DFT results

polar orthorhombic HfO2 (space group 29) with a cation-site Ce fraction of 12.5%, in-plane lattice fixed to the polar phase's (001) plane at -2% biaxial strain, most stable orientation of this phase, one Hf28Ce4O64 special quasirandom structure by PBEsol (remark: not checked against measurements) -> pseudocubic short-axis length 4.970 Å, intermediate-length cell edge in the pseudocubic setting 5.160 Å, length of the longest pseudocubic cell edge 5.290 Å
zinc-blende gallium phosphide (space group F-43m, cubic), Ga_P defect, charge +1, spin 3/2, about Td symmetry, nucleus: Ga with 4 P at 2.35 to 2.37 Å, 5.97 Å from the atom with the most spin, mean of 12 alike by HSE06 (remark: the ground state is unsure) -> site spin magnetisation (Voronoi-cell integration) 0.017 electrons, atomic s spin population ρ_s (PAW sphere) 0.003 electrons, p contribution to the site's PAW-sphere spin magnetisation 0.012 electrons, d-projected spin magnetization within the atom's PAW sphere 0.004 electrons
the reaction NH* + O* → OH* + N* on Al/Cu-terminated θ-CuAl2(101) by harmonic transition-state theory on r²SCAN+rVV10//rev-vdW-DF2 (remark: the same calculation in rev-vdW-DF2 missed its lab check on barriers; the surface itself rearranges; a lower minimum than the products' lies just after the saddle) -> log10 of the reverse rate coefficient in s⁻¹ per surface site at 300 °C, for unit coverages of the reacting species 6.6
splitting of adsorbed Al(CH3CH(CH2)CH3)2Cl into surface-bound Al(CH3CH(CH2)CH3)2 and one chlorine adatom on the aluminum-terminated (100) face of NiAl by RPBE//rev-vdW-DF2 -> activation energy from the adsorbed reactant 0.15 eV, apparent activation energy relative to the gas-phase reactant -0.57 eV
divanadium nitride (space group P-31m, trigonal), Os_V defect by r2SCAN -> Os Bader charge -0.37 e, local magnetic moment on Os 0 Bohr magnetons, defect relaxation volume 2.0 Å^3, minimum Os-N distance 1.99 Å
orthorhombic antipolar ZrO2 (space group No. 61, Pbca) containing aluminum on 6.25% and tantalum on 6.25% of its cation sites, in-plane lattice fixed to the polar phase's (001) plane at +2% biaxial strain, most stable orientation of this phase, one Zr28Al2Ta2O64 special quasirandom structure by r²SCAN+rVV10 -> V/N_cation 33.80 Å^3, σ_∥ (mean in-plane stress, tensile positive) 7.5 GPa
Ga3AlP4 (gallium aluminum phosphide) (space group P-43m, cubic), K_i defect, ordered alloy by HSE06 -> shortest K–Al separation, defect charge +1 2.63 Å
hexagonal lanthanum oxide (space group P-3m1, trigonal), Hf_La–N_O complex, charge +1, spin 1/2, on the O site with 6 La at a mean 2.73 Å, about C1 symmetry, nucleus: La with 6 O at 2.36 to 2.77 Å and 1 N at 2.65 Å, 2.65 Å from the atom with the most spin by r²SCAN on HSE06 geometries (remark: this charge is never the stable one) -> site spin magnetisation (Voronoi-cell integration) 0.039 electrons
Ga7AlAs8 (gallium aluminum arsenide) (space group F-43m, cubic), Ca_Al defect, ordered alloy by r²SCAN with HSE06 band edges (remark: spin-orbit coupling matters here, and is left out; this method missed its lab check) -> (1-/0) charge transition level above the VBM 0.18 eV, (1-/0) charge transition level below the CBM 1.31 eV
amorphous-phase Ga2O3, one Kr atom, at one cell's bottleneck, in a ring of 6 Ga and 6 O atoms, centred 1.69 Å from the nearest atom of the undisturbed glass, closest contact Kr to O 2.55 Å, at the transition state by r²SCAN+rVV10 (remark: a learned potential made the glass; bonds of the glass change) -> rigid-host harmonic ω_max of the guest 210 1/cm, harmonic wavenumber ν̃ of the 2nd highest guest mode in a rigid glass matrix 160 1/cm
bare CoSi2(111), ending in a Si-Co-Si trilayer, ordered monolayer of the amine C10H6F17N (R-NH2 → RNH2*, R = 1H,1H,2H,2H-perfluorodecyl) by optB88-vdW on rev-vdW-DF2 geometries (remark: not checked against measurements; a small difference, which magnifies errors) -> reaction energy per additional molecule as coverage goes from 2.34 to 2.73 nm⁻² (negative if favourable) -1.8 eV, reaction energy per additional molecule as coverage goes from 2.73 to 3.28 nm⁻² (negative if favourable) -1.1 eV
hydroxylated wurtzite ZnO(0001) with 5.6 bridging OH/nm², reaction O-In(acac)2* + H2O → O-In(OH)(acac)* + Hacac (co-reactant's ligand exchange; following O-H* + In(acac)3 → O-In(acac)2* + Hacac; the grafted In is bonded to one O and one OH of the surface), surface cell area 1.08 nm² by r²SCAN+rVV10 (remark: not checked against measurements; the polar slab has an unscreened field) -> adsorption energy before reaction, E(adsorbed) − E(separated) -1.14 eV, reaction energy ΔE, separated reactants → separated products 0.85 eV, E_rxn at the most stable site found (separated products vs. separated reactants) 0.72 eV, E_rxn with the gaseous product still adsorbed, relative to the separated reactants -0.24 eV, desorption energy of the volatile product 1.09 eV